transition-state theory on rev-vdW-DF2//r2SCAN+rVV10 run on amorphous SiO2 with 4.1 OH/nm², MoOCl4 adsorbed on a full inhibitor layer of butylphosphonic acid (bound by BuPO3H2 + OH* → PC4H10O3* + H2O; 3.4 per nm²), less one molecule per cell,, 1.45 nm² cell (remark: not checked against measurements; one patch of a glass that a learned potential made; the slab has a lower form; with estimated vibrations) finished: Arrhenius desorption activation energy of the intact molecule at 400 °C = 1.27 eV, base-10 logarithm of the rate constant for desorption of the intact molecule in s⁻¹ at 250 °C = 5.9, base-10 logarithm of the rate constant for desorption of the intact molecule in s⁻¹ at 400 °C = 8.6, base-10 logarithm of the rate constant for desorption of the intact molecule in s⁻¹ at 550 °C = 10.3
transition-state theory on r2SCAN+rVV10 run on amorphous Si3N4 surface with 4.3 NH2 nm⁻² and 4.3 NH nm⁻², tricarbonyl(trimethylenemethane)ruthenium adsorbed on a full inhibitor layer of hexafluoroacetylacetone (enol) (bound by Hhfac + NH2* → C5HO2F6* + NH3; 1.7 per nm²), less one molecule per cell,, 1.16 nm² cell (remark: not checked against measurements; one patch of a glass that a learned potential made; the slab has a lower form; with estimated vibrations) finished: Arrhenius desorption activation energy of the intact molecule at 250 °C = 0.66 eV, lg(A/s⁻¹) for desorption of the undissociated molecule, T = 250 °C = 17.6, base-10 logarithm of the rate constant for desorption of the intact molecule in s⁻¹ at 150 °C = 9.6, base-10 logarithm of the rate constant for desorption of the intact molecule in s⁻¹ at 250 °C = 11.2, base-10 logarithm of the rate constant for desorption of the intact molecule in s⁻¹ at 350 °C = 12.2